DFT results

We ran r²SCAN on Mo₅Nb₇ [Cmmm] and found that its unit cell dimension a is 6.482 Å, its b-axis lattice constant is 19.43 Å and its length of lattice vector c is 3.221 Å.
We ran r²SCAN on Fr2Tl3I5 [C2/m] and found that its unit cell dimension a is 18.72 Å, its b-axis lattice constant is 5.129 Å and its length of lattice vector c is 13.31 Å.
We ran r²SCAN on Pt at the Ag position (Pt_{Ag}) in chalcopyrite GaAgS₂ [I4̄2d] (25% Pt) and found that its unit cell dimension a is 5.751 Å, its length of lattice vector c is 10.15 Å, its ⟨d⟩ from the doped site to its 4 NNs is 2.412 Å and its per-atom volume change ΔV/V_0 is -2.322 %.
When Au substituting for Zn in CuZnRhO4 [Imma] (1 in 4) is calculated with r²SCAN, the unit cell dimension a is 5.695 Å, the b-axis lattice constant is 6.033 Å, the length of lattice vector c is 9.034 Å, the ⟨d⟩ from the doped site to its 4 NNs is 2.162 Å and the per-atom volume change ΔV/V_0 is 2.433 %.
We ran r²SCAN on PdSrSb [I4₁md] and found that its unit cell dimension a is 4.539 Å, its length of lattice vector c is 15.81 Å, its mass density is 6.437 g/cm^3, its ⟨d_NN⟩ is 2.907 Å and its separation of the closest pair of atoms is 2.627 Å.
When Fe at the Au position (Fe_{Au}) in AuNi₃O [Pm3̄m] (1 in 7) is calculated with r²SCAN, the unit cell dimension a is 3.829 Å, the ⟨d⟩ from the doped site to its 12 NNs is 2.636 Å and the per-atom volume change ΔV/V_0 is -0.197 %.
When Te at the As position (Te_{As}) in PtRb₄As₂ [R3̄m] (1 in 8) is calculated with r²SCAN, the unit cell dimension a is 5.879 Å, the length of lattice vector c is 28.46 Å, the mean shortest interatomic distance from the doping site is 2.630 Å and the per-atom volume change ΔV/V_0 is 1.171 %.
We ran PBEsol on Ce at the Ti position (Ce_{Ti}) in tetragonal TiSrO₃ (1 in 8) and found that its unit cell dimension a is 5.546 Å, its length of lattice vector c is 7.970 Å, its ⟨d⟩ from the doped site to its 6 NNs is 2.155 Å and its per-atom volume change ΔV/V_0 is 4.254 %.